First-principles data

Task: estimate the DFT-PBEsol result for Y3Zn2Ga (space group P-3m1) (remark: without LO-TO splitting).
Answer: top optical phonon 176 cm-1

Task: estimate the PET-OMAD-S (machine-learned potential) result for Nb2Na2Se3S (space group P3m1, #156) (remark: without LO-TO splitting).
Answer: top optical phonon 364 cm-1

Task: estimate the DFT-PBEsol result for AuCuIn (space group I4/mmm) (remark: without LO-TO splitting).
Answer: top optical phonon 186 cm-1

Task: estimate the MACE-MPA-0 (machine-learned potential) result for Z-phase CrTaN (space group P4/nmm, #129) (remark: without LO-TO splitting).
Answer: top optical phonon 407 cm-1

Task: estimate the rVV10 result for Ni2VTe3 (space group P2_1/m, #11) (remark: without LO-TO splitting).
Answer: top optical phonon 261 cm-1

Q: What does PET-OMat-S (machine-learned potential) give for AlCoTaLi (space group F-43m, #216) (remark: without LO-TO splitting)?
A: The top optical phonon is 488 cm-1.

Task: estimate the DFT-PBEsol result for InZnAuBa (space group R3m, #160) (remark: without LO-TO splitting).
Answer: top optical phonon 165 cm-1

Task: estimate the DFT-PBEsol result for Pd3PtP (space group C2/m, #12) (remark: without LO-TO splitting).
Answer: top optical phonon 344 cm-1

Q: What does PET-OMAD-S (machine-learned potential) give for La2AsTe (space group R-3m, #166) (remark: without LO-TO splitting)?
A: The top optical phonon is 161 cm-1.

Q: What does DFT-PBEsol give for Al3Cu2CoZrHf2 (space group Amm2, #38) (remark: without LO-TO splitting)?
A: The top optical phonon is 376 cm-1.

Task: estimate the PET-OMat-S (machine-learned potential) result for Bi2Ca3NaH (space group Immm, #71) (remark: without LO-TO splitting).
Answer: top optical phonon 831 cm-1

Q: What does PET-OMat-S (machine-learned potential) give for Ga2In2Ca (space group I4/mmm, #139) (remark: without LO-TO splitting)?
A: The top optical phonon is 224 cm-1.

Q: What does DFT-PBEsol give for LaIrAs2 (space group R-3m) (remark: without LO-TO splitting)?
A: The top optical phonon is 220 cm-1.

Task: estimate the EAM (force field) result for CuPt2Mo (space group P4/mmm, #123) (remark: without LO-TO splitting).
Answer: top optical phonon 209 cm-1

Q: What does PET-OMat-S (machine-learned potential) give for V3C (space group Pmmn, #59) (remark: without LO-TO splitting)?
A: The top optical phonon is 755 cm-1.

Q: What does DFT-PBEsol give for AgZn2BO4 (space group I-42m) (remark: without LO-TO splitting)?
A: The top optical phonon is 872 cm-1.

Task: estimate the PET-OMat-S (machine-learned potential) result for Al2CuPt2Ti (space group P2/m, #10) (remark: without LO-TO splitting).
Answer: top optical phonon 414 cm-1

Q: What does SevenNet-0 (machine-learned potential) give for TlYSSe (space group P6_3mc, #186) (remark: without LO-TO splitting)?
A: The top optical phonon is 250 cm-1.

Task: estimate the DFT-PBEsol result for Al3ZnSc2 (space group P6_3/mmc, #194) (remark: without LO-TO splitting).
Answer: top optical phonon 445 cm-1

Task: estimate the PET-OMat-S (machine-learned potential) result for Ag2RhCa8 (space group C2/m, #12) (remark: without LO-TO splitting).
Answer: top optical phonon 188 cm-1

Task: estimate the DFT-PBEsol result for half-Heusler PbPtHf (remark: without LO-TO splitting).
Answer: top optical phonon 154 cm-1

Q: What does MACE-MPA-0 (machine-learned potential) give for VRb2Cl3F (space group Immm, #71) (remark: not the ground state; without LO-TO splitting)?
A: The top optical phonon is 326 cm-1.

Q: What does PET-MAD-S 1.6 (machine-learned potential) give for YAu2Ga2 (space group P4/nmm) (remark: without LO-TO splitting)?
A: The top optical phonon is 237 cm-1.

Task: estimate the PET-OMat-S (machine-learned potential) result for AuNi3Sn3 (space group Cm) (remark: without LO-TO splitting).
Answer: top optical phonon 226 cm-1